First-principles data

1. Co2 Ta1 (#227), 3 GPa: HISS net magnetic moment 0.74 μB/atom